Q: What does RPBE//r²SCAN+rVV10 give for the reaction PhCOOH → C7H5O2* + H* (by O-H scission; PhCOOH = benzoic acid) on clean W(110) (1.13 nm² cell) (remark: not checked against measurements)?
A: The reaction energy from the separated reactants to the adsorbed products, with the surface annealed is -2.70 eV.

Q: What does rev-vdW-DF2//r²SCAN+rVV10 give for the reaction Ti(NMe2)4 → C8H23N4Ti* + H* (by C-H scission; Ti(NMe2)4 = tetrakis(dimethylamido)titanium) on clean Mo(110) (1.12 nm² cell) (remark: not checked against measurements)?
A: The reaction energy from the separated reactants to the adsorbed products, with the surface annealed is -3.98 eV.

Task: estimate the RPBE//rev-vdW-DF2 result for CHNH2* dissociation into NH2* + CH* on the nitrogen-terminated (10-11) surface of ε-TaN (remark: not checked against measurements).
Answer: surface reaction energy ΔE, each adsorbate in its own cell -1.52 eV

Task: estimate the r²SCAN+rVV10//rev-vdW-DF2 result for the reaction Ir(cyclo[CCH2CH2CHCHCH2CH2CH])(MeCp)* → Ir(MeCp)* + cyclo[CCH2CH2CHCHCH2CH2CH]* on Ir(211) (remark: this method puts whole depositions too far uphill).
Answer: surface reaction energy ΔE, each adsorbate in its own cell -0.48 eV